Calculated properties

- interstitial H in a-InGaZnO4 at a reduced density of 5.24 g/cm³, averaged over sites: DD-PBE0 (remark: a learned potential made the glass; not checked against measurements) lowest single-hop barrier (charge +1, the proton moves to another O) 0.75 eV